Formula	Space group	System	Method	Remark	Enthalpy difference with respect to the R-3m structure [meV atom⁻¹]
Sb2Te3	C2/c	P = 2 GPa	PET-OMat-S (machine-learned potential)	doubtful: it includes the strain energy of another functional's geometry	120.6
wurtzite GaSb	P63mc	P = 2 GPa	PET-OMAD-S (machine-learned potential)	-	-194.0
SnZnO2	Cm	P = 12 GPa	PET-OMat-S (machine-learned potential)	-	-145.2